Calculations on monoclinic Ca2 O8 Sn1 Ti2 (space group C2/m, monoclinic) with r2SCAN+rVV10 yield a formation enthalpy of -3.1 eV/atom.

With DFT (PBEsol), we obtain for monoclinic Mn1 Nb2 Se4 (space group C2/m, monoclinic) (magnetic ordering: ferromagnetic) a density of states N(E) averaged over approximately E_F ± 0.4 eV of 0.507 states/eV per atom, a DOS spin polarization near E_F of 12.60 % and a maximum local spin moment of 3.697 μ_B.

Calculations on rhombohedral ordered Mg0.5Hg0.5S0.75Se0.25 (space group R3m, rhombohedral) with r2SCAN meta-GGA yield a formation enthalpy of -0.9 eV/atom.

Calculations on tetragonal Co2 Hf2 In1 Ir2 Zn1 (space group P-4m2, tetragonal) with DFT-LDA yield a DOS spin polarization near E_F of 30.54 %.

With r2SCAN meta-GGA, we obtain for FrRbNaSb (space group P-3m1) an electron effective mass m* of 0.14 m_e.

With DFT-LDA, we obtain for tetragonal Co1 In2 Sc3 (space group P4/mmm, tetragonal) (under 15 GPa pressure) (remark: doubtful: the cells may be in different spin or electronic states, so their differences needn't come from the stated change) a net spin moment of 0.0 μB/atom.

Calculations on LaPdSb (space group P63/mmc) with HSE06 hybrid DFT (remark: doubtful: it includes the strain energy of another functional's geometry) yield a formation enthalpy of -1.4 eV/atom.

With DFT (PBEsol), we obtain for orthorhombic ordered ReSTe0.5Se0.5 (space group Imm2, orthorhombic) a formation enthalpy of -0.5 eV/atom.

Calculations on NbRu4Al3 (space group Cmmm) with DFT (PBEsol) yield a formation enthalpy of -0.6 eV/atom.

Calculations on trigonal Br1 H1 I1 Y1 (space group P-3m1, trigonal) with r2SCAN+D3(BJ) yield a unit cell dimension a of 3.905 Å, a c of 14.74 Å, a mass density of 5.063 g/cm^3 and a mean nearest-neighbour (NN) spacing of 2.631 Å.

With r2SCAN meta-GGA, we obtain for tetragonal In4 Mn2 Sc1 (space group I4/mmm, tetragonal) a C13 of 29.56 GPa, a C33 of 97.38 GPa, a C44 of 29.40 GPa, a maximum local spin moment of 3.904 μ_B, a Poisson's ratio (Voigt–Reuss–Hill average) of 0.291 and an isotropic aggregate V_P of 3.711 km s⁻¹.

Calculations on monoclinic F1 O4 P1 W1 (space group C2/c, monoclinic) (+2% (001) biaxial strain) with DFT (PBEsol) yield a calculated E_gap of 0.0 eV.

With PET-MAD-S 1.6 (machine-learned potential), we obtain for hexagonal H1 In1 Na1 Sb1 (space group P6_3mc, hexagonal) (remark: without LO-TO splitting) a highest phonon wavenumber at q = 0 (without LO–TO splitting) of 1523 cm-1.

Calculations on orthorhombic UGe2 (uranium digermanide) (space group Cmmm, orthorhombic) with DFT (PBEsol) yield a volume per atom of 19 Å^3/atom.

Calculations on tetragonal Fe1 Pt3 Zn2 (space group P4/mmm, tetragonal) with r2SCAN meta-GGA yield a volume per atom of 14 Å^3/atom.

Calculations on TaRhGa (space group Pnma) with SevenNet-l3i5 (machine-learned potential) (remark: without LO-TO splitting) yield a highest phonon wavenumber at q = 0 (without LO–TO splitting) of 270 cm-1.

Calculations on Be2Mg5S4Se3 (space group R3m) with PET-MAD-S 1.6+D3(BJ) (machine-learned potential) yield a C44 of 16.38 GPa, a Poisson's ratio (Voigt–Reuss–Hill average) of 0.338, an isotropic aggregate V_P of 5.609 km s⁻¹, a v_t (polycrystal) of 2.777 km s⁻¹ and a Debye temperature from elastic constants of 334.7 K.

Calculations on Au6In5Bi (space group R32) (+4.5% uniaxial strain along [1-100]) with DFT-LDA yield a density of states N(E) averaged over approximately E_F ± 0.4 eV of 0.377 states/eV per atom.

With r2SCAN meta-GGA, we obtain for cubic Fe1 In1 Sc3 (space group Pm-3m, cubic) a frequency of the lowest Γ-point optical mode (negative values denote imaginary frequencies) of 63.38 cm-1.

With r2SCAN meta-GGA, we obtain for Sc4S3 (space group Cmmm) (-1.5% biaxial strain in the (001) plane) a unit cell dimension a of 7.132 Å, a length of lattice vector b of 10.06 Å, a c of 3.683 Å, a mass density of 3.469 g/cm^3, a mean nearest-neighbour (NN) spacing of 2.523 Å and a shortest S–X distance (X in the first shell) of 2.515 Å.

Calculations on Ni5TlP (space group P4/mmm) with r2SCAN+rVV10 yield a calculated E_gap of 0.0 eV.

With optB88-vdW, we obtain for C3H6N6O5 (space group P21/c) (at 3 GPa) (remark: doubtful) a hole effective mass (harmonic mean over directions) of 6.666 m_e.

Calculations on tetragonal Cu8 Ga1 (space group I4/mmm, tetragonal) with PET-OMat-S (machine-learned potential) yield a volume per atom of 12 Å^3/atom.

Calculations on Rb2LaInO4 (space group P2/m) with r2SCAN meta-GGA yield a hole effective mass (harmonic mean over directions) of 1.499 m_e, a shear modulus (VRH average) of 39.03 GPa, a Hill-averaged Young's modulus of 101.1 GPa, a Poisson's ratio (Voigt–Reuss–Hill average) of 0.295 and an isotropic aggregate V_P of 4.830 km s⁻¹.

With r2SCAN meta-GGA, we obtain for monoclinic As2 O8 Sr1 Ti1 (space group C2/c, monoclinic) a calculated smallest valence-to-conduction band gap at the same k-point of 3.086 eV.

Calculations on orthorhombic Co2 Y1 Zn1 (space group Pmma, orthorhombic) with SevenNet-0 (machine-learned potential) (remark: without LO-TO splitting) yield a highest phonon wavenumber at q = 0 (without LO–TO splitting) of 250 cm-1.

With r2SCAN meta-GGA, we obtain for hexagonal B2 Dy1 Fe3 (space group P6/mmm, hexagonal) a net spin moment of 1.6 μB/atom.

With HSE06@PBE, we obtain for PbCdS2 (space group P3m1) (on the lattice of PbCdSe2) a calculated E_gap of 2.1 eV.

Calculations on tetragonal Pd2 Pt1 Tl1 (space group P4/mmm, tetragonal) with r2SCAN meta-GGA yield a K_0 of 166 GPa.

Calculations on orthorhombic Ir1 Mo2 Pt5 (space group Amm2, orthorhombic) (+2% (001) biaxial strain) with DFT-LDA yield a density of states N(E) averaged over approximately E_F ± 0.2 eV of 0.780 states/eV per atom.

Calculations on tetragonal Ba1 La5 O8 (space group I-4, tetragonal) with r2SCAN+D4 yield a density of states N(E) averaged over approximately E_F ± 0.4 eV of 0.461 states/eV per atom.

With MACE-MPA-0 (machine-learned potential), we obtain for tetragonal Au1 La3 N3 (space group P4/mmm, tetragonal) (remark: without LO-TO splitting) a highest phonon wavenumber at q = 0 (without LO–TO splitting) of 456 cm-1.